Simulation summary

- Hf2TaNbGe2 [Immm], +3% shear strain between [001] and [010]: PET-OMAD-S (machine-learned potential) lowest optical phonon at the zone centre (negative if imaginary) 86.27 cm⁻¹
- YNiSi2 [Amm2]: r²SCAN density of states within about 0.2 eV of the Fermi level 0.458 states/eV per atom, mean Fermi velocity 3.701 10⁵ m/s
- Sn3CdSSe3 [R3m]: mBEEF formation energy -0.4 eV/atom
- CsRbNa2SeTe [P4mm]: LDA volume 33 Å³/atom